Formula & Space group & Theory & Remark & Magnetic moment [μB/atom] \\
\hline
rhombohedral Al₄C₃ & - & r2SCAN+D4 & - & 0.00 \\
alpha-Cs₃Sb₂Cl₉ & P-3m1 & r2SCAN+rVV10 & - & 0.00 \\
orthorhombic ordered Sr₀.₁₂₅Ca₀.₈₇₅Sn₂O₅ & Fmm2 & HSE06 & - & 0.00 \\
orthorhombic La₃Ag₄Al₄ & Immm & r²SCAN & - & 0.00 \\
Cu3ZnMn2Ge2Se8 & P-4 & r²SCAN & - & 0.56 \\
CsCl-type RhGa & - & revTPSS & - & 0.00 \\
tetragonal Dy₅Ni₂Sb & I4/mcm & r2SCAN+rVV10 & 4f moments left out & 0.00 \\
double perovskite Ba₂MgMoO₆ & - & r²SCAN & - & 0.00 \\
tetragonal Sr₂Ca₂P₂O & I4/mmm & r2SCAN+rVV10 & - & 0.00 \\
monoclinic CaLaFeSnO₆ & Pc & r²SCAN & - & 0.00 \\
tetragonal Fe₂NiPt₄Cu & P4mm & r²SCAN & - & 1.09 \\
triclinic PtZr₇O₁₆ & P1 & r²SCAN & - & 0.08 \\
cubic Hf₃TaO & Pm-3m & r²SCAN & - & 0.00 \\
TaV5C3 & C2/m & r²SCAN & - & 0.00 \\
tetragonal KBa₈Ag₇Te₈F₈ & I-4m2 & r2SCAN+rVV10 & - & 0.00 \\
rhombohedral KBa₃Pt₈ & R3m & r²SCAN & - & 0.00 \\